| Compound | System | Theory | Remark | ε(-1/-2) − E_VBM, Si0.75Ge0.25 [eV] |
|---|---|---|---|---|
| Si vacancy decorated with 2 H atoms near the interface of SiO2 on Si-strained Si0.75Ge0.25(001) | 3.5 Å deep in Si0.75Ge0.25, measured from interface 1 | DFT-r2SCAN | one site in one model; one charge is only metastable; the same calculation in HSE06 missed its lab check | 0.73 |